Computed values

r2SCAN+rVV10 gives WMoTe₂Se₂ (P3m1, trigonal) an average net Bader charge per W atom of 0.95 e, an average net Bader charge per Mo atom of 0.87 e, an average net Bader charge per Te atom of -0.34 e and an average net Bader charge per Se atom of -0.58 e.
r2SCAN+U gives Cs3Mg2PuBr9 (P-3m1) an average net Bader charge per Cs atom of 0.87 e, an average net Bader charge per Mg atom of 1.72 e, an average net Bader charge per Pu atom of 1.49 e and an average net Bader charge per Br atom of -0.84 e.
r²SCAN predicts that the silver bismuth fluoride AgBiF₅ (C2/c, monoclinic) has an average net Bader charge per Ag atom of 1.27 e, an average net Bader charge per Bi atom of 2.31 e and an average net Bader charge per F atom of -0.72 e.
r²SCAN gives Ba₂Zn₄Ga₃Sn intermetallic (P4̄m2, tetragonal) an average net Bader charge per Ba atom of 1.21 e, an average net Bader charge per Zn atom of -0.21 e, an average net Bader charge per Ga atom of -0.41 e and an average net Bader charge per Sn atom of -0.36 e.
r²SCAN gives GeB3 (Imma) an average net Bader charge per Ge atom of 0.18 e and an average net Bader charge per B atom of -0.06 e.
r²SCAN gives Ti₈RhCu₃ intermetallic (P4/mmm, tetragonal) an average net Bader charge per Rh atom of -1.60 e and an average net Bader charge per Cu atom of -1.20 e.
r²SCAN predicts that ZrNiPtZn intermetallic (I4̄m2, tetragonal) has an average net Bader charge per Zr atom of 1.69 e, an average net Bader charge per Ni atom of -0.37 e, an average net Bader charge per Pt atom of -1.46 e and an average net Bader charge per Zn atom of 0.13 e.
r²SCAN gives the sodium europium aluminum phosphide Na₃Eu₃AlP₄ (P6₃mc, hexagonal) an average net Bader charge per Na atom of 0.81 e, an average net Bader charge per Eu atom of 1.32 e, an average net Bader charge per Al atom of 2.06 e and an average net Bader charge per P atom of -2.11 e.
r²SCAN predicts that Fr2RbInF6 (Fm-3m) has an average net Bader charge per Fr atom of 0.94 e, an average net Bader charge per Rb atom of 0.90 e, an average net Bader charge per In atom of 2.17 e and an average net Bader charge per F atom of -0.82 e.
r2SCAN+U gives Cs₂UOI₅ (I4mm, tetragonal) an average net Bader charge per Cs atom of 0.87 e, an average net Bader charge per U atom of 2.29 e, an average net Bader charge per O atom of -0.97 e and an average net Bader charge per I atom of -0.61 e.
r²SCAN predicts that SrSc4Si5O17 (P21/m) has an average net Bader charge per Sr atom of 1.69 e, an average net Bader charge per Sc atom of 2.17 e, an average net Bader charge per Si atom of 3.33 e and an average net Bader charge per O atom of -1.59 e.
r²SCAN gives Y₅Rh₂In intermetallic (I4/mcm, tetragonal) an average net Bader charge per Y atom of 1.41 e, an average net Bader charge per Rh atom of -2.34 e and an average net Bader charge per In atom of -2.32 e.
r2SCAN+rVV10 gives CaMg₅(CO₃)(PO₄)₃(OH) (P1̄, triclinic) an average net Bader charge per Ca atom of 1.66 e, an average net Bader charge per Mg atom of 1.77 e, an average net Bader charge per H atom of 0.60 e, an average net Bader charge per C atom of 2.40 e, an average net Bader charge per P atom of 3.88 e and an average net Bader charge per O atom of -1.57 e.
r2SCAN+rVV10 gives the barium indium zirconium selenide Ba₂InZrSe₅ (Cmc2₁, orthorhombic) an average net Bader charge per Ba atom of 1.44 e, an average net Bader charge per In atom of 1.07 e, an average net Bader charge per Zr atom of 1.81 e and an average net Bader charge per Se atom of -1.15 e.
r²SCAN predicts that Ca₄Ni₄Sn₃ intermetallic (Cmcm, orthorhombic) has an average net Bader charge per Ca atom of 1.35 e, an average net Bader charge per Ni atom of -0.70 e and an average net Bader charge per Sn atom of -0.87 e.
r2SCAN+rVV10 gives C₆H₄Cl₂N₂NiS (Pmma, orthorhombic) an average net Bader charge per Ni atom of 1.18 e, an average net Bader charge per C atom of 0.16 e, an average net Bader charge per N atom of -1.37 e, an average net Bader charge per H atom of 0.09 e, an average net Bader charge per S atom of 1.49 e and an average net Bader charge per Cl atom of -0.63 e.
r²SCAN gives CaFe₂Ga intermetallic (Pmma, orthorhombic) an average net Bader charge per Ca atom of 1.34 e, an average net Bader charge per Fe atom of -0.25 e and an average net Bader charge per Ga atom of -0.84 e.
r²SCAN gives the sodium plutonium zirconium sulfide Na₄Pu₃ZrS₈ (R3̄m, rhombohedral) an average net Bader charge per Na atom of 0.87 e, an average net Bader charge per Pu atom of 1.73 e, an average net Bader charge per Zr atom of 2.13 e and an average net Bader charge per S atom of -1.35 e.
r²SCAN gives Y₅Pd₂Sn intermetallic (I4/mcm, tetragonal) an average net Bader charge per Y atom of 1.41 e, an average net Bader charge per Pd atom of -2.18 e and an average net Bader charge per Sn atom of -2.46 e.
r²SCAN gives CoRuIr (Cmcm) an average net Bader charge per Co atom of 0.32 e, an average net Bader charge per Ru atom of 0.15 e and an average net Bader charge per Ir atom of -0.47 e.
r²SCAN gives Ba₃Pt₂Zn₄ intermetallic (C2/m, monoclinic) an average net Bader charge per Ba atom of 1.18 e, an average net Bader charge per Pt atom of -1.37 e and an average net Bader charge per Zn atom of -0.20 e.
r2SCAN+U predicts that the barium chromium hafnium oxide Ba₃CrHf₂O₉ (C2/m, monoclinic) has an average net Bader charge per Ba atom of 1.57 e, an average net Bader charge per Cr atom of 2.10 e, an average net Bader charge per Hf atom of 2.66 e and an average net Bader charge per O atom of -1.35 e.
r²SCAN gives BaBiBO₄ (P2₁/m, monoclinic) an average net Bader charge per Ba atom of 1.61 e, an average net Bader charge per Bi atom of 1.86 e, an average net Bader charge per B atom of 2.41 e and an average net Bader charge per O atom of -1.47 e.
r²SCAN gives LiCa₂IO₆ (P2₁/c, monoclinic) an average net Bader charge per Li atom of 0.92 e, an average net Bader charge per Ca atom of 1.63 e, an average net Bader charge per I atom of 3.64 e and an average net Bader charge per O atom of -1.30 e.